DFT results

Within r2SCAN+rVV10, calcium magnesium nitride (Ca₂MgN) (#166) is found to have a ratio of the second-largest to the largest principal plasma energy of 1.

Within r2SCAN meta-GGA, cryolite-type sodium hexafluoroscandate is found to have a net spin moment of 0.00 μB per atom.

actinium bismuth telluride (AcBiTe₄) (#129) was studied in r2SCAN+rVV10, where its theoretical density equals 7.91 g/cm³, its ΔE vs. competing phases equals 62 meV atom⁻¹, its crystal binding energy relative to isolated atoms equals 3.63 eV per atom and its N(E_F) equals 0.31 per eV per atom.

Within r2SCAN meta-GGA, full-Heusler Ba₂AuSb is found to have an optical dielectric constant calculated with r2SCAN of 14.85.

Within r2SCAN meta-GGA, ThCl2 (R-3m) is found to have a minimum plasma energy over polarizations of 0.40 eV, a solar-weighted absorptance of a planar surface of 50 %, a negative of the ratio of the real to the imaginary part of the permittivity at 633 nm of 1.09, a reflectance (633 nm) of 61 % and a T_vis (daylight, 10 nm thick film) of 84 %.

Within r2SCAN meta-GGA, sodium neodymium titanium oxide (NaNdTi₂O₆) (#2) (remark: 4f moments left out) is found to have a net spin moment of 0.00 μB per atom.

Within HSE06 hybrid DFT, PaNSe (#129) is found to have a calculated E_gap of 0.32 eV.

rubidium dichloroiodide (#62) was studied in r2SCAN+rVV10, where its net spin moment equals 0.00 μB per atom.